At the G0W0@ωB97X-D3(BJ)//ωB97X-D3(BJ) level, gaseous GaH2(NMe2) (name: (dimethylamido)dihydridogallium) shows a negative of the energy of occupied level 1 relative to vacuum, counted from the highest, degenerate levels grouped of 8.6 eV.